Simulation summary

## ordered MgW0.5Mo0.5N2 in #57
r2SCAN meta-GGA results
magnetization M: 0.00 μB per atom

## MgCuBi in #216
HSE06+D3 results
magnetization M: 0.00 μB per atom

## tantalum dioxide fluoride (TaO2F) in #191
r2SCAN meta-GGA results
magnetization M: 0.00 μB per atom

## Ni15Zn12Al2As2 in #10
r2SCAN meta-GGA results
magnetization M: 0.00 μB per atom

## RbZr2NiIr3PdAl2As2 in #156
r2SCAN meta-GGA results
magnetization M: 0.00 μB per atom

## CaTa2O4 in #57
r2SCAN meta-GGA results
magnetization M: 0.00 μB per atom

## KSc27As24Te6 in P31m
r2SCAN+rVV10 results
magnetization M: 0.00 μB per atom

## AgMg2ScTe4 in #121
r2SCAN meta-GGA results
magnetization M: 0.00 μB per atom

## MoC in Immm
DFT (PBEsol) results
magnetization M: 0.00 μB per atom

## Cs2SrTaO3F3 in #160
r2SCAN meta-GGA results
magnetization M: 0.00 μB per atom

## Ba2NbN3 in #15
HSE06 hybrid DFT results
magnetization M: 0.00 μB per atom

## LiFeVO4 in #63
r2SCAN+U results
magnetization M: 0.00 μB per atom

## FeRhSi2 in #4
r2SCAN meta-GGA results
magnetization M: 0.00 μB per atom

## dipotassium disulfide (K2S2) in #189
r2SCAN+rVV10 results
magnetization M: 0.00 μB per atom

## ordered Hg0.5Cd0.25Zn0.25Se0.25S0.75 in #8
r2SCAN meta-GGA results
magnetization M: 0.00 μB per atom

## La4MgSi4 in Pnma
r2SCAN meta-GGA results
magnetization M: 0.18 μB per atom